DFT results

| Compound | Functional | Remark | Result |
|---|---|---|---|
| R-3m Y2C(0001) on Fm-3m ZrO2(111) | r2SCAN+rVV10 with HSE06 band edges | this method failed a lab check: a barrier's change between two metals on one substrate | electron injection barrier 0.36 eV; hole injection barrier 4.63 eV |
| cubic CoSi(110) grown on tetragonal Mo2B(101) | r2SCAN+rVV10 | - | interfacial work of separation 4.38 J/m2; shortest interatomic distance across the interface 2.09 Å; work function difference (CoSi minus Mo2B) 0.98 eV |